First-principles data

Compound; Space group; System; Theory; Remark; Result
Ni3GeSe4; I-42m; neutral Ni vacancy (site 2 of 2), 32-atom cell, from the pure elements; mBEEF; doubtful: it includes the strain energy of another functional's geometry; defect formation enthalpy ΔH_f 0.28 eV
RhCu3Ga3; P63/m; (0001) surface, 10.3 Å film; AM05; doubtful: it includes the strain energy of another functional's geometry; γ_surf 1.38 J/m2
Ca3Sn2PbHg3O6Cl6; Cm; -; PBEsol; doubtful; hole eff. mass (directional harmonic avg.) 1.069 mₑ
Ti2WSi2; P4/mbm; -; PBEsol; -; density of electronic states g(E) within roughly 0.4 eV on either side of the Fermi level 0.461 states/eV per atom
W2Co3Ni3; R32; (10-10) face, 9.7-Å-thick slab; WC; -; density of electronic states g(E) within roughly 0.2 eV on either side of the Fermi level 1.021 states/eV per atom
Cd5Se2Te3; Cm; I substituting for Se, 1 in 6; HSE06; -; calculated E_LUMO − E_HOMO 0.000 eV
VSn3S6Se2; Cm; -; r2SCAN; -; largest local spin magnetic moment μ_spin 1.079 Bohr magnetons
Pd8InAl2; C2/m; -; PBEsol; -; incompressibility 174 GPa
CsKNH5; Cm; -; PBEsol; -; V/N 17.3 Å³/atom
CuNb2Se6; C2/m; sheet, 2 layers; optB88-vdW; -; density of electronic states g(E) within roughly 0.2 eV on either side of the Fermi level 0.368 states/eV per atom
Mg3ZnHgSTe4; Cm; -; HSE06; -; m_e* 0.19 mₑ
AlBN2; Imm2; Zn substituting for B (site 1 of 3), 25% Zn; r²SCAN+D3(BJ); -; "cell length a 2.714 Å; cell parameter along the b axis 23.90 Å; c lattice constant 4.969 Å; average distance from the dopant site to its 3 nearest neighbors 1.797 Å; relative change in volume per atom 6.168 %"
SrY2F8; C2/m; -; PET-MAD-S 1.6 (machine-learned potential); -; "VRH shear modulus G 32.66 GPa; Hill Young's modulus E_H 87.39 GPa; Poisson's ratio (Voigt–Reuss–Hill average) 0.338; longitudinal sound speed in the polycrystalline material 5.290 km s⁻¹; speed of sound (shear waves, polycrystal) 2.617 km s⁻¹; Debye temperature from elastic wave velocities 369.9 K"
Zr3CuAl3Si2; P-62m; (10-10) face, 11.6-Å-thick slab; optB88-vdW; -; density of electronic states g(E) within roughly 0.2 eV on either side of the Fermi level 0.547 states/eV per atom
ZrPd14In; P4/mmm; neutral Zr-on-Pd antisite (Zr_Pd) (site 2 of 5), 32-atom cell, μ_i = μ_i(pure element); r²SCAN+D3(BJ)-ATM; -; defect formation enthalpy ΔH_f -3.18 eV
Fe5Ir; Cmmm; (100) face, 6.1-Å-thick slab; HISS; -; calculated E_g 0.00 eV